We ran LAK + defect scattering theory on a Ti substitutional on Si in molybdenum disilicide (MoSi<sub>2</sub>) (I4/mmm, tetragonal) (remark: not checked against measurements; only the initial slope, as a whole at.% may add far less) and found that its direction-averaged residual resistivity per atomic percent in the dilute limit is 13.6 μΩ cm per at.%. When gaseous ZnEt(NHMe)⁻ (doublet, anion of: ethyl(methylamido)zinc) is calculated with ωB97X-D3(BJ) (remark: the ion is at best metastable), the ZPE correction is 3.147 eV. We ran rev-vdW-DF2 on RuF* → Ru* + F* on C-precovered Ru(0001) (3.9 C/nm²) (cell cross-section 1.02 nm^2) (remark: this method missed its lab check on clean surfaces' barriers; the search may have missed a lower arrangement of the layer) and found that its activation energy (E<sub>a</sub>) relative to the adsorbed reactant state is 1.13 eV, its reverse activation barrier from the separately adsorbed products is 0.14 eV and its transition-state energy relative to that on the clean surface, both referenced to the gas phase is 0.17 eV. When amorphous InGaZnO_x (In/Ga/Zn molar ratio 4/2/3) (defect-free, melt-quenched sample 2) is calculated with r2SCAN ΔSCF (remark: such values missed their lab check; a learned potential made the glass), the change in the site-averaged binding-energy spacing ΔE<sub>B</sub>(O 1s − In 3d) on going from crystalline In<sub>2</sub>O<sub>3</sub> to the sample is 0.09 eV, the shift in mean XPS binding energy difference (O 1s − Ga 2p), referenced to crystalline β-phase Ga<sub>2</sub>O<sub>3</sub> is -0.37 eV and the change in the site-averaged binding-energy spacing ΔE<sub>B</sub>(O 1s − Zn 2p) on going from crystalline ZnO to the sample is -0.36 eV. We ran optB88-vdW//rev-vdW-DF2 on CCHCHCC adsorbed on the Ir(211) surface (remark: the same calculation in rev-vdW-DF2 missed its lab check) and found that its E<sub>f</sub> (vs. CH<sub>4</sub>(g), H<sub>2</sub>(g)) is 5.30 eV. When the gas-phase abstraction reaction of MoOF<sub>4</sub> with CH<sub>3</sub> to give MoOF<sub>3</sub> and CH<sub>3</sub>F is calculated with ωB97X-D3(BJ), the internuclear separation of the reacting Mo–F bond in the first reactant is 1.84 Å, the MBO of the reacting Mo–F bond in reactant 1 is 0.90 and the q<sub>Hirshfeld</sub>(Mo) in the first reactant is 1.13 e. When an interstitial Li atom next to a C substitutional on Si in low quartz (silica) (charge +1, C2 symmetry, local vibrational mode: the highest of 3, in a phonon gap) is calculated with r2SCAN (remark: its lab check passed, but had no case like this), the harmonic isotope shift ν(¹³C) − ν(¹²C) for substitution of the defect C atom is -16.8 cm^-1. When an added Sn atom (bonded to 4 O at 1.92 to 1.98 Å; 2.4 Å into the amorphous InGaZnO4 from the interface) at Sn on Ga's site with added H (charge +2; 3.1 Å into the amorphous InGaZnO4 from the interface) in a stack of amorphous SiO<sub>2</sub>/amorphous InGaZnO<sub>4</sub> heterostructure is calculated with HSE06 ΔSCF (remark: atoms' shifts narrowly missed their lab check; one small model of the interface), the Sn 3d5/2 core-level binding energy referenced to the a-InGaZnO<sub>4</sub> VBM (calibrated against one experimental line) is 485.17 eV. We ran HSE06 on r2SCAN geometries on an In atom (bonded to 6 O; 3.94 Å from the defect) at interstitial H (charge +1; as a hydroxyl; nearest metals In at 2.4 Å, In at 2.8 Å, Zn at 2.8 Å, In at 2.8 Å and In at 2.9 Å) in amorphous InGaZnO_x (In/Ga/Zn molar ratio 3/1/1) (remark: such values missed their lab check, which had only other elements; a learned potential made the glass) and found that its indium-115 quadrupolar coupling C_Q is -180 MHz. When the gas-phase reaction CH3Br → CH2Br + H is calculated with PBE0-D3(BJ), the bond dissociation energy at 298 K (as an enthalpy) is 405.8 kJ mol⁻¹ and the reaction entropy at 298 K and 1 bar is 130 J/(mol K). We ran HSE06 on r2SCAN geometries on an O atom (neighbours Zn at 1.90 Å (which has 4 O), Zn at 1.92 Å (4 O), Zn at 2.01 Å (4 O), In at 2.36 Å (6 O); H at 2.27 Å; 2.27 Å from the defect) at interstitial H (charge -1; as H on metal; nearest metals Zn at 1.6 Å, Zn at 1.7 Å, In at 2.7 Å, Zn at 2.7 Å and In at 2.8 Å) in amorphous In-Zn mixed oxide with a molar In-to-Zn ratio of 1:3 (remark: such values missed their lab check; a learned potential made the glass; usually not the lowest form at this charge) and found that its C_Q(¹⁷O) is 3.15 MHz and its EFG asymmetry parameter η is 0.43. When a pair of neutral Cu and Pb atoms in vacuum (most stable electronic state found, E = 0 for the dissociated atoms) is calculated with scalar-relativistic ωB97M-V (remark: not checked against measurements), the energy relative to the separated atoms at R = 0.35 Å is 8324.8 eV, the energy relative to the separated atoms at R = 0.4 Å is 5711.5 eV, the energy relative to the separated atoms at R = 0.45 Å is 4043.5 eV, the energy relative to the separated atoms at R = 0.5 Å is 2907.3 eV, the energy relative to the separated atoms at R = 0.6 Å is 1534.1 eV and the energy relative to the separated atoms at R = 0.7 Å is 857.6 eV. We ran PBEsol on an isolated Rh adatom on the bare AlN(10-10) surface (no chemical reaction with the support) (remark: the same calculation in r2SCAN+rVV10 missed its lab check) and found that its E<sub>b</sub> = E<sub>slab</sub> + E<sub>atom</sub> − E<sub>slab</sub>+atom is 4.08 eV. We ran r2SCAN on an O atom (bonded to 2 In and 2 Zn; 3.69 Å from the defect) at an O vacancy (charge +2; the missing O was bonded to 3 In and 1 Zn; nearest metals Zn at 1.9 Å, In at 2.1 Å, In at 2.4 Å, In at 2.9 Å and In at 3.3 Å) in amorphous In-Zn oxide (In:Zn = 2:1) (remark: not checked against measurements; a learned potential made the glass; includes a lasting rearrangement of the glass; without the cell's charged background, about 0.2 eV higher per unit of positive charge; with the core hole its sign may differ) and found that its initial-state O 1s core-level shift (CLS) from the mean O binding energy in the defect-free film is 0.31 eV and its initial-state chemical shift of the O 1s XPS binding energy from the same atom's defect-free value is 0.24 eV. When polar orthorhombic (Pca21) Hf0.75Zr0.25O2 with uncompensated vacancies on 6.25% of the O sites (stress-free, one quasi-random Hf24Zr8O60 cell) is calculated with PBEsol (remark: not checked against measurements), the average clamped static dielectric constant is 24.3, the average high-frequency dielectric constant ε<sub>∞</sub> is 6.41, the static dielectric constant along the long a axis at fixed strain is 21.4, the clamped static relative permittivity along b is 26.6 and the κ along the polar axis c (static, fixed strain) is 24.8. We ran PBE0-D3(BJ) on gaseous LaCp2(NEtMe) and found that its permanent dipole moment is 1.78 D, its ε<sub>HOMO</sub> is -5.62 eV, its calculated HOMO/LUMO gap, ΔE<sub>H</sub>-L is 4.42 eV, its zero-point correction is 723.1 kJ mol⁻¹, its S°_298 is 555 J/(mol K) and its strongest IR band position (harmonic) is 780 cm^-1.